Simulation summary

## HfFeAl [Cmcm, No. 63], (101) surface
r²SCAN results
surface energy: 2.2 J/m²

## Pt₂Si₃ [P6₃/mmc, No. 194], (202̄1) surface
r²SCAN results
surface energy: 1.2 J/m²

## Ti₁₀Ga₃Sb₃ [Fmm2, No. 42], (010) surface
r²SCAN results
surface energy: 1.8 J/m²

## Sc₃Fe₇B₂ [R3̄m, No. 166], (112̄0) surface
r²SCAN results
surface energy: 2.4 J/m²

## Ca4SnS5 [I4/mmm], (001) surface
r²SCAN+rVV10 results
surface energy: 0.5 J/m²

## Pb₄Hf₃TeO₁₃ [R3m, No. 160], (0001) surface
r²SCAN results
remark: may be polar
surface energy: 1.0 J/m²

## LaMg2Bi2 [P-3m1], (10-11) surface
r²SCAN results
surface energy: 0.4 J/m²

## NaBaBS₃ [C2/m, No. 12], (110) surface
r²SCAN+rVV10 results
surface energy: 0.5 J/m²

## La₃Th₃Si₄ [Amm2, No. 38], (122) surface
r²SCAN results
surface energy: 1.1 J/m²

## SnI2Cl2 [C2/c], (20-3) surface
r²SCAN+rVV10 results
surface energy: 0.1 J/m²

## CsTa(PO₄)₂ [P3̄, No. 147], (0001) surface
r²SCAN+rVV10 results
remark: may be polar
surface energy: 1.2 J/m²

## Mn4Co3 [R-3], (3-1-21) surface
r²SCAN results
surface energy: 2.5 J/m²

## Ag₂MgSiSe₃S [Cm, No. 8], (110) surface
r²SCAN results
remark: perhaps lowered by a distortion
surface energy: 0.4 J/m²

## TlCu₂Se₂S [Cmc2₁, No. 36], (010) surface
r²SCAN results
surface energy: 0.4 J/m²

## BaRh₃Sn₂ [P6/mmm, No. 191], (112̄1) surface
r²SCAN results
remark: perhaps lowered by a distortion
surface energy: 1.1 J/m²

## Mg₄ZnO₅ [C2/m, No. 12], (101) surface
r²SCAN results
surface energy: 1.0 J/m²

## WSi [P4/nmm, No. 129], (110) surface
r²SCAN results
surface energy: 2.5 J/m²

## LaP₃O₉·3H₂O [P6̄, No. 174], (101̄1) surface
r²SCAN+rVV10 results
remark: perhaps lowered by a distortion
surface energy: 0.7 J/m²

## holmium oxide telluride [I4/mmm, No. 139], (105) surface
r²SCAN results
surface energy: 0.9 J/m²

## Ca₄Bi₂O [I4/mmm, No. 139], (001) surface
r²SCAN+rVV10 results
surface energy: 0.5 J/m²

## B27-titanium monoboride, (112) surface
r²SCAN results
surface energy: 3.3 J/m²

## TiNiPt6 [P4/mmm], (211) surface
r²SCAN results
surface energy: 2.2 J/m²

## TmMn₆InSn₅ [P6̄m2, No. 187], (101̄0) surface
r²SCAN results
surface energy: 1.0 J/m²

## RbGd₂CuTe₄ [Cmcm, No. 63], (011) surface
r²SCAN results
remark: may be polar
surface energy: 0.4 J/m²

## Ca₂Ni₆P₅ [I4/mmm, No. 139], (107) surface, without spin polarization
r²SCAN results
surface energy: 1.0 J/m²

## RuSn [P2₁3, No. 198], (100) surface
r²SCAN results
surface energy: 1.4 J/m²

## Sc5SiTe5 [C2/m], (010) surface
r²SCAN+rVV10 results
surface energy: 0.5 J/m²

## TcNi₇ [Fm3̄m, No. 225], (111) surface
r²SCAN results
surface energy: 2.1 J/m²

## NaTa₃N₅ [Cmcm, No. 63], (100) surface
r²SCAN results
surface energy: 1.2 J/m²

## RbCu₂S₃ [Cmcm, No. 63], (150) surface
r²SCAN results
surface energy: 0.4 J/m²

## Y₂TeSe₂ [Immm, No. 71], (010) surface
r²SCAN+rVV10 results
surface energy: 0.5 J/m²

## Sc4SbS3 [Cmmm], (201) surface
r²SCAN results
surface energy: 0.5 J/m²